Computed values

We ran GGA-PBEsol on the (001) face of orthorhombic BiO₃Sc (space group Pnma, orthorhombic) (11.1 Å film) and found that its ionisation energy is 5.0 eV.

We ran HSE06 on the (001) face of tetragonal Na₄Se₄Sn (space group P4̄2₁c, tetragonal) (7.3 Å film) and found that its ionisation energy is 6.3 eV.